DFT results

compound  symmetry  case  functional  remark  result
Nb3V3S8  Pm  +1.2% (100) biaxial strain  WC  -  density of states N(E) averaged over approximately E_F ± 0.4 eV 0.495 states/eV per atom
Co3Ni2Si10  C2/m  uniaxially strained by +2% along [001], zero transverse strain  PBE  -  density of states N(E) averaged over approximately E_F ± 0.4 eV 0.244 states/eV per atom; strain energy 4.922 meV atom⁻¹; σ (uniaxial, tension positive) 5.476 GPa
RuCo2PdSi8  P4/mmm  under 2 GPa  vdW-DF  -  density of states N(E) averaged over approximately E_F ± 0.4 eV 0.326 states/eV per atom
Ni  -  ISPIN = 1  PW91  doubtful  density of states N(E) averaged over approximately E_F ± 0.4 eV 2.100 states/eV per atom
Ti4W3IrSi8  Pm  -  PBE  -  density of states N(E) averaged over approximately E_F ± 0.4 eV 0.630 states/eV per atom
ordered CuS0.5Se0.5  P3m1  -  LDA  -  density of states N(E) averaged over approximately E_F ± 0.4 eV 0.330 states/eV per atom
In  C2/m  -  PBEsol  -  density of states N(E) averaged over approximately E_F ± 0.4 eV 0.473 states/eV per atom; ω_max(Γ) of the simulation cell 124.3 cm-1
In8WSSe6  P3m1  under 1.5 GPa  rVV10  -  density of states N(E) averaged over approximately E_F ± 0.4 eV 0.320 states/eV per atom
TaNb5C6  P-6  +2% (0001) biaxial strain  r²SCAN  -  density of states N(E) averaged over approximately E_F ± 0.4 eV 0.490 states/eV per atom; strain energy 10.43 meV atom⁻¹; average in-plane normal stress (+ tensile, − compressive) 7.045 GPa
HfZr2NbO8  Pmm2  -  PBE  doubtful  density of states N(E) averaged over approximately E_F ± 0.4 eV 0.261 states/eV per atom
ordered IrNi3Ge0.5Si3.5  Pm  -  LDA  -  density of states N(E) averaged over approximately E_F ± 0.4 eV 0.273 states/eV per atom
Zr3Mn8Si  P3m1  FM state  rSCAN  -  density of states N(E) averaged over approximately E_F ± 0.4 eV 0.878 states/eV per atom; spin polarisation in the vicinity of the Fermi level 17.46 %; largest on-site spin moment 2.065 μB